Ba$_3$CeNiO$_6$ in R$\bar{3}$c, compare: mixture by PBE against the same mixture → energy above the competing phase assemblage with the Perdew-Burke-Ernzerhof functional 71 meV per atom
Co$_2$IO$_6$ in P312, compare: mixture by PBE against the same mixture → energy above the competing phase assemblage with the Perdew-Burke-Ernzerhof functional 119 meV per atom
Li2CaSiO4 in I-42m, compare: mixture by PBE against the same mixture → energy above the competing phase assemblage with the Perdew-Burke-Ernzerhof functional -6 meV per atom
Na13Ca2U2P3 in R-3m, compare: mixture by PBE against the same mixture → energy above the competing phase assemblage with the Perdew-Burke-Ernzerhof functional 43 meV per atom
AgHgAsTe$_3$ in Cc, compare: mixture by PBE against the same mixture → energy above the competing phase assemblage with the Perdew-Burke-Ernzerhof functional 21 meV per atom
ZnTi(BO3)2 in R-3, compare: mixture by PBE against the same mixture → energy above the competing phase assemblage with the Perdew-Burke-Ernzerhof functional 56 meV per atom
rhombohedral PbZrO$_3$ in R3c, compare: mixture by PBE against the same mixture → energy above the competing phase assemblage with the Perdew-Burke-Ernzerhof functional 20 meV per atom
ZrNH in F$\bar{4}$3m, compare: mixture by PBE against the same mixture → energy above the competing phase assemblage with the Perdew-Burke-Ernzerhof functional 55 meV per atom
Hf9S in P-6m2, compare: mixture by PBE against the same mixture → energy above the competing phase assemblage with the Perdew-Burke-Ernzerhof functional 24 meV per atom
FeAl3 in P42/mnm, compare: mixture by PBE against the same mixture → energy above the competing phase assemblage with the Perdew-Burke-Ernzerhof functional -24 meV per atom
Hf$_2$W$_2$SiH$_5$ in P4/nmm, compare: mixture by PBE against the same mixture → energy above the competing phase assemblage with the Perdew-Burke-Ernzerhof functional 38 meV per atom
CsRb2HfF7 in P4/mbm, compare: mixture by PBE against the same mixture → energy above the competing phase assemblage with the Perdew-Burke-Ernzerhof functional 12 meV per atom
CaNi$_3$O$_6$ in C2/m, compare: mixture by PBE against the same mixture → energy above the competing phase assemblage with the Perdew-Burke-Ernzerhof functional -13 meV per atom
Mn5Si3-type Zr5Si3 in P63/mcm, compare: mixture by PBE against the same mixture → energy above the competing phase assemblage with the Perdew-Burke-Ernzerhof functional 24 meV per atom
TaSCl$_3$ in P$\bar{1}$, compare: mixture by PBE against the same mixture → energy above the competing phase assemblage with the Perdew-Burke-Ernzerhof functional 7 meV per atom
Ti$_2$B$_2$C in R$\bar{3}$m, compare: mixture by PBE against the same mixture → energy above the competing phase assemblage with the Perdew-Burke-Ernzerhof functional 3 meV per atom
BaCo$_{12}$B$_6$ in R$\bar{3}$m, compare: mixture by PBE against the same mixture → energy above the competing phase assemblage with the Perdew-Burke-Ernzerhof functional -80 meV per atom
TiMoB$_4$ in P6/mmm, compare: mixture by PBE against the same mixture → energy above the competing phase assemblage with the Perdew-Burke-Ernzerhof functional 62 meV per atom
Pa2Ru2Sn in P4/mbm, compare: mixture by PBE against the same mixture → energy above the competing phase assemblage with the Perdew-Burke-Ernzerhof functional -30 meV per atom
Ta$_5$WTe$_2$ in P4mm, compare: mixture by PBE against the same mixture → energy above the competing phase assemblage with the Perdew-Burke-Ernzerhof functional 39 meV per atom
UOI in P4/nmm, compare: mixture by PBE against the same mixture → energy above the competing phase assemblage with the Perdew-Burke-Ernzerhof functional 25 meV per atom
Li$_5$MnN$_4$ in Pmmn, compare: mixture by PBE against the same mixture → energy above the competing phase assemblage with the Perdew-Burke-Ernzerhof functional -36 meV per atom
NaGaTi$_2$O$_6$ in Amm2, compare: mixture by PBE against the same mixture → energy above the competing phase assemblage with the Perdew-Burke-Ernzerhof functional 39 meV per atom
Ba2La3As4 in R-3m, compare: mixture by PBE against the same mixture → energy above the competing phase assemblage with the Perdew-Burke-Ernzerhof functional 24 meV per atom